PtScF7 (space group P2_1/c)
functional: r2SCAN
average QTAIM atomic volume of Pt: 12.1 Å³
average QTAIM atomic volume of Sc: 8.1 Å³
average QTAIM atomic volume of F: 12.9 Å³

Ta3Fe (space group Pm-3n)
functional: r2SCAN
d ln μ/d ln V of the magnetic moment μ: 2.13
hydrostatic bulk modulus: 193 GPa

VW4Mo (space group C2/m)
functional: r2SCAN
volume: 15.4 Å^3/atom

BaYbAsBr (space group R3m)
functional: r2SCAN+rVV10
reflectivity (450 nm): 23 %
reflectivity (550 nm): 23 %
reflectivity (633 nm): 22 %
reflectivity (650 nm): 22 %

ZrS4Cl6 (space group P-1)
functional: r2SCAN+rVV10
electron density-of-states effective mass: 9.3 mₑ
Nc at 300 K: 7.1e+20 per cm³
gap to the next-higher conduction band: 1.28 eV
hole effective mass: 2.0 mₑ
valence band DOS mass: 4.4 mₑ
VB effective density of states at 300 K: 2.4e+20 per cm³

Ni3Pd2In8 (space group Cmmm)
functional: r2SCAN
computed band gap: 0.00 eV

YMgPtCu (space group F-43m)
functional: r2SCAN
λ_dip (reflectance): 420 nm
reflectance at the dip: 26 %

Na3Eu(CO3)3 (space group Ama2)
functional: r2SCAN
slope of Eg versus pressure: 16.7 meV/GPa
computed volume deformation potential of the band gap aV: -0.99 eV
d ln μ/d ln V of the magnetic moment μ: 0.23
hydrostatic bulk modulus: 59.5 GPa

La8PdIn2 (space group Immm)
functional: r2SCAN
La–Pd nearest-neighbor distance: 2.94 Å
closest La–La contact distance: 3.32 Å
La–In nearest-neighbor distance: 3.42 Å

Pd2Te3 (space group Cmcm)
functional: r2SCAN+rVV10
occupation n_4d per Pd atom: 9.3
occupied Pd 4d band centre relative to the VBM: -2.67 eV
occupation n_5s per Te atom: 1.8
occupied Te 5s band centre relative to the VBM: -11.40 eV
occupation n_5p per Te atom: 4.1
occupied Te 5p band centre relative to the VBM: -3.06 eV

Mn4RhS8 (space group C2/m)
functional: r2SCAN
K/G: 1.49
longitudinal wave velocity: 5.14 km s⁻¹
vt: 3.06 km s⁻¹
average speed of sound: 3.39 km s⁻¹
Debye temperature θD: 388 K
κ_min: 0.93 W m-1 K-1

LaAu4Al4 (space group P4_2/nmc)
functional: r2SCAN
remark: elastically unstable
crystallographic density Dx: 9.86 g/cm^3

Sr2GaTaO6 (space group C2/m)
functional: r2SCAN
ΔE_hull: 0.0 meV/atom
crystal binding energy relative to isolated atoms: 6.19 eV per atom
crystallographic density Dx: 7.07 g/cm^3
formation energy per atom including spin-orbit coupling: -3.050 eV per atom

La3AuC (space group P2_1/m)
functional: r2SCAN
σ_abs/V for a small spherical nanoparticle in water at λ = 400–700 nm: 21 μm²/μm³
σ_abs/V for a small spherical nanoparticle in water at λ = 700–1350 nm: 7.6 μm²/μm³

C14H13BrCl2N2O2PtS (space group P-1)
functional: r2SCAN+rVV10
occupation n_2p per N atom: 3.6
occupied N 2p band centre relative to the VBM: -5.17 eV
occupation n_1s per H atom: 0.6
occupied H 1s band centre relative to the VBM: -5.94 eV
occupation n_5d per Pt atom: 8.6
occupied Pt 5d band centre relative to the VBM: -2.00 eV

Tl4PdP2S8 (space group P-1)
functional: r2SCAN+rVV10
P–S nearest-neighbor distance: 2.01 Å
Pd–S nearest-neighbor distance: 2.36 Å
Tl–S nearest-neighbor distance: 3.01 Å